First-principles data

## SrIn3 [No. 194]
r2SCAN results
remark: elastically unstable
second-order elastic constant C11: 25.0 GPa
second-order elastic constant C12: 36.4 GPa
second-order elastic constant C13: 32.3 GPa
second-order elastic constant C33: 61.4 GPa
second-order elastic constant C44: 15.0 GPa

## Au5Si2Bi2 [No. 2]
r2SCAN results
second-order elastic constant C45: 0.5 GPa
second-order elastic constant C46: -0.2 GPa
second-order elastic constant C56: 10.0 GPa